Computed values

rubidium silver uranium selenide (RbAgUSe3) (Cmcm) | r²SCAN+rVV10 | magnetisation 0.14 T
BaInAl intermetallic (C2/m) | r2SCAN | resistivity times mean free path along worst axis 114 ×10⁻¹⁶ Ω m²